Simulation summary

| Crystal | Symmetry | Case | Theory | Result |
|---|---|---|---|---|
| SrAu2Ga2Sn | P-3m1 | (11-20) surface, 9.0 Å film | DFT-r2SCAN | average nearest-neighbor distance 2.739 Å; z_max − z_min of the slab's atomic positions 6.989 Å; closest atom–atom distance 2.558 Å |
| V2IrTe6 | C2/m | - | DFT-PBEsol | near-Fermi-level density of states (DOS, window half-width ≈ 0.2 eV) 0.619 states/eV per atom; near-EF spin polarization 44.61 %; GH 43.79 GPa; isotropic Young's modulus in the Voigt–Reuss–Hill (VRH) scheme 109.5 GPa; largest on-site spin moment 1.493 μB; Poisson's ratio (Voigt–Reuss–Hill average) 0.250 |